Task: estimate the DFT (r2SCAN) result for cubic AgBiS2 [Fd-3m].
Answer: electronic permittivity by r2SCAN 14.73

Task: estimate the DFT (r2SCAN) result for tetragonal ClO3ScSr2 [P4/nmm].
Answer: electronic permittivity by r2SCAN 3.59

Q: What does DFT (r2SCAN) give for rhombohedral CaO3Zr [R3c]?
A: The electronic permittivity by r2SCAN is 4.14.

Q: What does DFT (r2SCAN) give for monoclinic Al2BiSe6Y [Pm]?
A: The electronic permittivity by r2SCAN is 6.67.

Task: estimate the DFT (r2SCAN) result for monoclinic AlF7Hf [P21].
Answer: electronic permittivity by r2SCAN 2.26

Q: What does DFT (r2SCAN) give for brannerite CdO6V2?
A: The electronic permittivity by r2SCAN is 5.52.

Task: estimate the DFT (r2SCAN) result for cubic Ag3NbTe4 [P-43m].
Answer: electronic permittivity by r2SCAN 7.20

Task: estimate the DFT (r2SCAN) result for TlBe2(BO3)F2 [R32].
Answer: electronic permittivity by r2SCAN 2.67

Q: What does DFT (r2SCAN) give for monoclinic LaSe2 [P21/c]?
A: The electronic permittivity by r2SCAN is 11.15.

Task: estimate the DFT (r2SCAN) result for γ′-GaSe.
Answer: electronic permittivity by r2SCAN 6.78
In the lab, GaSe (phase not stated) shows an electronic permittivity of 7.443 (high frequency).

Q: What does DFT (r2SCAN) give for tetragonal Al2HgS4 [I-4]?
A: The electronic permittivity by r2SCAN is 5.26.

Q: What does DFT (r2SCAN) give for orthorhombic AgLa4LiO8 [Cmmm]?
A: The electronic permittivity by r2SCAN is 4.73.

Q: What does DFT (r2SCAN) give for chalcopyrite AgAlSe2?
A: The electronic permittivity by r2SCAN is 6.11.

Q: What does DFT (r2SCAN) give for CsTaO3 [R3m]?
A: The electronic permittivity by r2SCAN is 4.60.

Task: estimate the DFT (r2SCAN) result for 2H-PbI2 [P-3m1].
Answer: electronic permittivity by r2SCAN 5.66
In the lab, it shows an electronic permittivity of 6.1 (2H, in the basal plane).

Q: What does DFT (r2SCAN) give for Na3AgS2 [Ibam]?
A: The electronic permittivity by r2SCAN is 3.83.